Compound & System & Functional & Remark & Result \\
\hline
nitrogen substituting for oxygen in amorphous indium zinc oxide with In:Zn = 1:5 & mean over sites & HISS & a learned potential made the glass; not checked against measurements, and a related check on crystals missed; a single hole may be bound too weakly & transition level below conduction band (+1/0) 0.84 eV; transition level below conduction band (0/-1) 1.04 eV; transition level above valence band (+1/0) 2.10 eV; transition level above valence band (0/-1) 1.90 eV \\
the gas-phase dissociation GaClI → GaI + Cl & - & CCSD(T)//ωB97X-D3(BJ) & not checked against measurements & bond dissociation energy at 0 K 2.14 eV \\
Pd atom dissolved interstitially in amorphous Ti$_{42}$C$_{17}$N$_{41}$ & relaxed from the largest voids, mean over sites & r2SCAN & a learned potential made the glass & Bader charge of Pd (at the easiest hop's saddle) 0.00 e; Bader volume of Pd (at the easiest hop's saddle) 18.2 Å³; magnetic moment of Pd (at the easiest hop's saddle) 0.0 μB; distance from Pd to its nearest atom (at the easiest hop's saddle) 2.07 Å \\
gaseous RhI3 & 10 Pa in 100 Pa of N2 & unimolecular rate theory on ωB97M(2)//PBE0-D3(BJ) & the same calculation in ωB97M-V missed its lab check on main-group rates; the fastest channel needs a change of spin, so may be far slower; a ground state's spin is unsure & log10 of an upper bound on the total one-step unimolecular decomposition rate in s⁻¹ (100 °C) -13.9; log10 of an upper bound on the total one-step unimolecular decomposition rate in s⁻¹ (200 °C) -8.6; log10 of an upper bound on the total one-step unimolecular decomposition rate in s⁻¹ (300 °C) -5.2; log10 of an upper bound on the total one-step unimolecular decomposition rate in s⁻¹ (400 °C) -2.9; temperature at which an upper bound on the total one-step unimolecular decomposition rate reaches 0.01 s⁻¹ 450 °C \\
gas-phase reaction Rh(thd)(cod) → Rh(thd) + cod & cod: 1,5-cyclooctadiene, thd: 2,2,6,6-tetramethyl-3,5-heptanedionato & a collision-limit estimate on ωB97M-V//PBE0-D3(BJ) & not checked against measurements; the functionals disagree widely; spin-contaminated; a ground state's spin is unsure & log10 of an upper bound on the high-pressure rate constant in s⁻¹ (200 °C) -17.9; log10 of an upper bound on the high-pressure rate constant in s⁻¹ (300 °C) -11.1; log10 of an upper bound on the high-pressure rate constant in s⁻¹ (400 °C) -6.3 \\
gas-phase dissociative electron attachment e⁻ + InMe2(CF3) → InMe2 + CF3⁻ & - & r²SCAN-D4//ωB97X-D3(BJ) & not checked against measurements & thermochemical threshold energy at 0 K 1.03 eV \\
the gas-phase dissociation Ga(dmae) → Ga + dmae & dmae: 2-dimethylaminoethoxo & PBE0-D3(BJ)//ωB97X-D3(BJ) & not checked against measurements & bond dissociation energy at 0 K 4.20 eV \\
N_O in amorphous In-Ga-Zn-O (In:Ga:Zn = 5:1:6) & at an O site originally bonded to Ga at 1.84 Å, In at 2.06 Å, In at 2.16 Å & HSE06 (relaxed in HSE06) & a learned potential made the glass; not checked against measurements, and a related check on crystals missed; one site in one model & reaction energy of filling the O vacancy (negative if favourable) (from ½N2, charge 0 when empty and -1 when filled, Fermi level at the conduction band minimum) 1.31 eV; reaction energy of filling the O vacancy (negative if favourable) (from ½N2, charge +2 when empty and -1 when filled, Fermi level at the conduction band minimum) 0.53 eV \\
lone molybdenum adatom on a pseudomorphic Co monolayer film on Cu(100) & - & PBEsol & the added element's arrangement is assumed & distance to the nearest Co atom (at the easiest hop's saddle) 2.08 Å; height above the clean surface's outermost atom (at the easiest hop's saddle) 1.24 Å; Bader charge (at the easiest hop's saddle) 0.46 e; magnitude of its Hirshfeld spin moment (at the easiest hop's saddle) 0.63 μB \\
clean Si$_{0.75}$Ge$_{0.25}$(001)-(2×1), coherently strained to the Si lattice constant (−1.0%) & reaction AsH3(g) → AsH2* + H* (dissociative adsorption) at the two atoms of one dimer (bare Ge and bare Ge), 2.36 nm² cell & RPBE//r²SCAN+rVV10 & not checked against measurements; one random arrangement of the alloy & reaction energy (from the separated reactants to the product) -1.05 eV \\
wurtzite AlN co-doped with Mg (8.33% of cation sites) and Ti (8.33% of cation sites) & (0001) film at +1% biaxial strain, one quasi-random Al40Mg4Ti4N48 cell & LDA & not checked against measurements & longitudinal sound speed along c at open circuit 9.73 km/s \\
tetragonal F$_{2}$Mg & magnesium-site indium (In$_{\mathrm{Mg}}$), with the pure elements as reservoirs & HSE06 & not checked against measurements & formation energy with Fermi level in mid gap 4.11 eV; most stable charge with Fermi level in mid gap 1 e; formation energy with Fermi level at valence band top (charge +1) -0.62 eV; formation energy with Fermi level at valence band top (charge 0) 6.18 eV; formation energy with Fermi level at valence band top (charge -1) 13.17 eV \\
gaseous (cyclopentadienyl)tris(dimethylamido)hafnium (HfCp(NMe2)3) & C atom (bonded to H, 2 C and Hf; one of 5 alike), isolated molecule & r²SCAN ΔSCF on r²SCAN+rVV10 geometries & its lab check passed, but lacked some of these elements & core-level C 1s binding energy (from the vacuum level, calibrated to one measured line) 289.94 eV; core-level C 1s binding-energy shift (relative to C bonded to 4 H in gaseous CH4) -0.90 eV; initial-state part of the C 1s shift (relative to C bonded to 4 H in gaseous CH4) 0.76 eV; final-state (screening) part of the C 1s shift (relative to C bonded to 4 H in gaseous CH4) -1.66 eV \\
amorphous fluorinated silicon oxide (SiOF) with 7 at.% fluorine (simulation cell Si$_{36}$F$_{8}$O$_{68}$) & reaction Si-F + HCl → Si-Cl + HF of one molecule with one Si-F bond, at one 1.57 Å bond picked as typical, with the attacked Si bonded to 1 F and 3 O, and the leaving F to 1 Si & r²SCAN on r²SCAN+rVV10 geometries & barely checked against measurements; the glass is a bond-switching model; probably about 0.2 eV too low, to judge by coupled cluster on molecules & transition-state energy (relative to the free gas and the empty glass) 1.81 eV; activation barrier (from the molecule's lowest state beside the bond) 1.97 eV \\
Mn_Ru in Ru(0001) (site depth 2.1 Å) & - & rev-vdW-DF2 & - & height of Mn above the clean surface's top atoms -2.04 Å; displacement of Mn from the lattice site 0.02 Å; distance from Mn to the nearest Ru 2.52 Å; Bader charge of Mn 0.49 e; change in the slab's magnetic moment 0.7 μB; largest displacement of a host atom 0.05 Å \\
otherwise H-covered Si(001)-2×1 & band of the antisymmetric Si-Cl stretch of Cl bonded to Si (one mode per cell) at the reacting site after the step SiCl2(g) → SiCl2* (at the two atoms of one dimer (bare Ge and bare Ge)), 2.4 nm² cell & PBEsol & not checked against measurements; the product may have lower forms; rough, from few k-points & infrared intensity (per cell, summed over both in-plane directions) 97 km/mol \\